When SnGe₃Se₈ (C2) is calculated with TM (remark: doubtful: it includes the strain energy of another functional's geometry), the E_form is -0.29 eV/atom.
We ran PET-MAD-S 1.6 (machine-learned potential) on CaPt₂GaSn (P4/nmm) (remark: doubtful: it relaxed to a cell whose proportions differ from the given one's by over 8%) and found that its E_form is -0.85 eV/atom.
When CaSn₂Bi₂ (Cmcm) is calculated with GGA-PBEsol, the E_form is -0.34 eV/atom.
When Ta2PtPd4 (C2/m) is calculated with r2SCAN-L (remark: doubtful: it includes the strain energy of another functional's geometry), the E_form is -0.45 eV/atom.
When CaZn₂GaSi (I4̄m2) is calculated with r²SCAN, the E_form is -0.30 eV/atom.
When Ag6P2Te7S (Pm) is calculated with HSE, the E_form is -0.09 eV/atom.
When Rb₂SrZn₂Se₄ (C2/m) is calculated with r²SCAN, the E_form is -1.39 eV/atom.
When RhSb₃Se₃S₅ (Cm) is calculated with LAK (remark: doubtful: it includes the strain energy of another functional's geometry), the E_form is -0.23 eV/atom.
When CoSb2F12 (P-1) is calculated with GAM (remark: doubtful: it includes the strain energy of another functional's geometry), the E_form is -2.29 eV/atom.
When SrAu2In (P63/mmc) is calculated with r²SCAN, the E_form is -0.64 eV/atom.
We ran r²SCAN on Mg₂CdHg₂Te₅ (C222) and found that its E_form is -0.61 eV/atom.
We ran r²SCAN on Sc₆Ge₂N (Fm3̄m) and found that its E_form is -0.89 eV/atom.
We ran r²SCAN on Cd₂Zn₃S₂Se₃ (Imm2) and found that its E_form is -0.84 eV/atom.
We ran GGA-PBEsol on PdIrTe₃ (Cmc2₁) (remark: doubtful: two programs disagree under PBEsol) and found that its E_form is -0.31 eV/atom.
When Co8CN3 (C2/m) is calculated with GGA-PBEsol, the E_form is -0.08 eV/atom.
We ran r2SCAN+D3(BJ)-ATM on TaSn₂SSe₅ (Cm) and found that its E_form is -0.61 eV/atom.